Computed values

[DFT (PBEsol)] Mo3Ti (space group Cmmm): bulk modulus = 230 GPa
[HSE06@PBE] alpha-B, at 7.5 GPa: calculated bandgap = 1.70 eV; vs expt.: B (phase not stated) at ambient pressure: band gap = 1.55 eV (298 K)